DFT results

the reaction CF4* → CF3* + F* on W(110) / rev-vdW-DF2 / C-F bond length in the transition state (breaking bond) 1.90 angstrom / magnitude of the imaginary vibrational wavenumber at the saddle point, slab kept rigid 398 cm^-1 / total net Bader charge of the adsorbed species in the TS geometry -0.39 e / ZPVE correction to the forward barrier height -0.08 eV